{"compound": "amorphous In-Ga-Zn oxide (In:Ga:Zn = 3:1:2)", "system": "O atom (neighbours Zn at 1.97 Å (which has 4 O), Zn at 2.02 Å (4 O), In at 2.08 Å (5 O), Zn at 2.10 Å (5 O); 2.47 Å from the defect) at an O vacancy (charge +2; the missing O was bonded to 2 In and 2 Zn; nearest metals Zn at 2.1 Å, In at 2.4 Å, In at 2.5 Å, Zn at 2.5 Å and In at 3.2 Å)", "method": "HSE06 ΔSCF on r2SCAN geometries", "remark": "not checked against measurements; a learned potential made the glass; without the cell's charged background, about 0.2 eV higher per unit of positive charge", "O 1s core-level shift (CLS) from the mean O binding energy in the pristine film [eV]": 0.45}
{"compound": "electron-attachment-induced cleavage of vapor-phase GaCl(OH) into neutral Ga(OH) and the atomic chlorine anion", "method": "CCSD(T)//ωB97X-D3(BJ)", "remark": "not checked against measurements", "Eth (thermochemical, 0 K) [eV]": -1.46}
{"compound": "baddeleyite (ZrO2)", "system": "substitutional nitrogen impurity at the oxygen site (N_O), q = +2, S = 1/2, 3-fold coordinated O site with a mean Zr–O distance of 2.09 Å, approximate C1 symmetry", "method": "r2SCAN on HSE06 geometries", "net spin magnetization summed over all N sites [electrons]": 0.76, "net spin magnetization summed over all O sites [electrons]": 0.23, "net spin magnetization summed over all Zr sites [electrons]": 0.01}
{"compound": "tetragonal AlTi", "space_group": "P4/mmm", "system": "carbon at an interstitial site (C_i), p(CH4) = p(H2) = 1 bar, assuming no compound formation", "method": "PBEsol on rescaled r2SCAN geometries", "remark": "not checked against measurements; run without spin, though r2SCAN would give the crystal moments; beyond the dilute limit, so only a formal value", "log₁₀ solubility of C (C/host atomic ratio) at 100 °C": 2.8, "log₁₀ solubility of C (C/host atomic ratio) at 400 °C": 3.7, "log₁₀ solubility of C (C/host atomic ratio) at 800 °C": 4.3}